Simulation summary

Calculations on Ce:Hf0.5Zr0.5O2 in the antipolar Pbca phase, 6.25 cation% Ce (clamped to the polar phase's (111) plane at +1% biaxial strain, in its own lowest orientation, one quasi-random Hf15Zr15Ce2O64 cell) with HSE06 on r²SCAN+rVV10 geometries (remark: not checked against measurements) yield a calculated bandgap (counting any defect levels) of 4.01 eV.
With DFT-LDA, we obtain for Gd-doped m-Hf0.5Zr0.5O2 (P21/c), 12.5 cat% Gd, with 3.12% compensating O vacancies (clamped to the polar phase's (001) plane at -2% biaxial strain, in its own lowest orientation, one quasi-random Hf14Zr14Gd4O62 cell) (remark: not checked against measurements; 4f levels left out) a calculated bandgap (counting any defect levels) of 3.63 eV.
With DD-PBE0 on r²SCAN+rVV10 geometries, we obtain for a rutile TiO2 supercell (8 formula units) with 1 Ge substituting for Ti ((110) film clamped to the lattice of RuO2, space group Cm) (remark: not checked against measurements; for one orientation of the dopants) a calculated bandgap of 3.17 eV.
Calculations on the anatase polymorph of TiO2 with substitution of 1 Ti by B and 1 O by F in every 8 formula units (lowest arrangement found, stress-free, space group P1) with HSE06 on r²SCAN+rVV10 geometries (remark: not checked against measurements) yield a calculated bandgap of 3.78 eV.